Computed values

| compound | symmetry | functional | remark | average electron effective mass [m_0] |
|---|---|---|---|---|
| Rb2ZrClI2Br3 | Fmm2 | r2SCAN | doubtful | 1.48 |
| HfNa2SeO6 | R-3, #148 | r2SCAN | - | 0.52 |